Calculated properties

| formula | space group | case | measured | theory | remark | energy of formation [eV per atom] |
|---|---|---|---|---|---|---|
| TaNbCN | P3m1 | 4 + 4 superlattice | - | GGA-PBE | - | -0.7 |
| cubic perovskite BaGeO3 | - | - | - | MACE-MPA-0 (machine-learned potential) | - | -2.2 |
| cubic Ag2O | Pn-3m | - | formation enthalpy -31.1 kJ/mol (298.15 K) | r2SCAN meta-GGA | doubtful | -0.2 |
| Sn3Si | P-4m2 | - | - | GGA-PBEsol | - | 0.1 |
| AsIn6PSb4 | P3m1 | 1:1 superlattice | - | PET-OMAD-S (machine-learned potential) | - | -0.1 |
| tin zinc selenide (SnZnSe2) | - | freestanding sheet | - | PET-OMAD-S+D3(BJ) (machine-learned potential) | - | -0.2 |
| BaO6SrTiZr | Pmm2 | 2:2 superlattice | - | r2SCAN meta-GGA | - | -3.5 |
| CHf2NTi2 | P2 | 2:2 superlattice | - | GGA-PBEsol | - | -1.0 |